DFT results

Calculations on Ba2PdO2Cl2 (I4/mmm) with PBE yield a ρ of 5.39 g/cm^3, a ΔE vs. competing phases of 46 meV/atom, a crystal binding energy relative to isolated atoms of 4.37 eV/atom and an electronic DOS g(EF) of 0.50 per eV per atom.
With r2SCAN, we obtain for PaAu2Ge2 (C2/m) a ρ of 12.66 g/cm^3, a ΔE vs. competing phases of 74 meV/atom, a crystal binding energy relative to isolated atoms of 4.48 eV/atom and an electronic DOS g(EF) of 0.34 per eV per atom.
Calculations on C3S2Cl4 (P2_1/m) with r2SCAN+D4 yield a ρ of 2.16 g/cm^3 and a ΔE vs. competing phases of 142 meV/atom.
Calculations on YCu3Te3 (R-3) with r2SCAN yield a ρ of 6.58 g/cm^3, a ΔE vs. competing phases of 45 meV/atom and a crystal binding energy relative to isolated atoms of 3.84 eV/atom. When YCu3Te3 (trigonal, P-3) is measured, the density is 6.3 g/cm³ (X-ray).